Computed values

[PBE0-D3(BJ)//ωB97X-D3(BJ)] gas-phase dissociative ionization e⁻ + ScCp2(SH) → ScCp2⁺ + SH + 2 e⁻ (remark: not checked against measurements): thermochemical threshold energy at 0 K = 8.94 eV
[r2SCAN+rVV10 on r2SCAN geometries] hafnium monocarbide (HfC) (#225), (111) cleavage, cleaved between atomic layers 1.34 Å apart, one surface Hf-terminated and the other C-terminated (remark: not checked against measurements; r2SCAN probably overstates the clean faces' magnetism): rigid work of separation (both faces together, unrelaxed) = 12.04 J/m², peak traction (in rigid separation, estimated at r2SCAN's peak opening) = 75.6 GPa
[RPBE//r2SCAN+rVV10] Si(111)-(2×2) adatom/rest-atom model + 7.8 HBr/nm² (adsorbed on the bare surface), removal of one surface atom as SiBr2(g), simulation cell with a 1.53 nm² cross-section parallel to the surface (remark: not checked against measurements; a rebuilt layer, which a real surface needn't reach; an upper bound): removal energy (at the easiest site found, with any ligands taken from the surface) = -0.03 eV
[HISS] Fe on Ga's site with added H near the interface of Si3N4 on the polar faces of GaN, at a depth of 3.2 Å in GaN, measured from interface 1 between its Ga face (0001) and Si₃N₄ (remark: one site in one model; its depth differs with its charge; not checked against measurements): passivation reaction energy (negative if exothermic) exchanging atoms with H2 molecules (Fermi level at mid-gap of GaN) = -0.57 eV